Simulation summary

Calculations on the gas-phase reaction Cr(dmap)3 → Cr(dmap)2 + dmap (dmap: 1-dimethylamino-2-propoxo) with a collision-limit estimate on PBE0-D3(BJ) (remark: not checked against measurements) yield a log₁₀ of the upper-bound high-pressure-limit rate coefficient in s⁻¹ at 200 °C of -5.7, a log₁₀ of the upper-bound high-pressure-limit rate coefficient in s⁻¹ at 300 °C of -0.8 and a log₁₀ of the upper-bound high-pressure-limit rate coefficient in s⁻¹ at 400 °C of 2.6.

With transition-state theory on r²SCAN+rVV10, we obtain for the ligand transfer F* + AlCl(CH3)2 → CH3* + AlFCl(CH3), which hands CH3 to a top Ga atom (originally bonded to 3 F and 2 O; already with 1 CH3 in place of as many F) on surface-fluorinated β-Ga2O3(010), 11.6 F nm⁻² (1.37 nm² surface cell) (remark: this method missed its lab check on barriers; a higher saddle may lie on the way; a lower path may exist; the barrier may be largely the molecule's release from another site; the surface is metastable, as it has a lower form) a lg(k/s⁻¹) at 150 °C, reactant already adsorbed of -11.9, a lg(k/s⁻¹) at 250 °C, reactant already adsorbed of -7.4 and a lg(k/s⁻¹) at 350 °C, reactant already adsorbed of -4.2.